DFT results

a ScPt (110)/TiO2 (110) (P42/mnm) Schottky contact was studied in r²SCAN+rVV10 with HSE06 band edges (remark: this method failed a lab check: a barrier's change between two metals on one substrate), where its electron barrier equals 0.397 eV and its hole barrier equals 2.98 eV.
a Ca (111)/ThO2 (111) Schottky contact was studied in r²SCAN+rVV10 with HSE06 band edges (remark: this method failed a lab check: a barrier's change between two metals on one substrate), where its electron barrier equals 1.02 eV and its hole barrier equals 5.01 eV.
La on ZnSe(001) was studied in r²SCAN with HSE06 band edges (remark: this method failed a lab check: a barrier's change between two contacts on one III–V crystal; this method failed a lab check: a barrier's change between two nitrides or other such compounds on Si or Ge), where its electron barrier equals 0.391 eV and its hole barrier equals 1.90 eV.
Within r²SCAN+rVV10 with HSE06 band edges, a NiTe2 (0001)/LaCuOS (001) Schottky contact (remark: this method failed a lab check: a barrier's change between two metals on one substrate) is found to have an electron barrier of 2.23 eV and a hole barrier of 0.625 eV.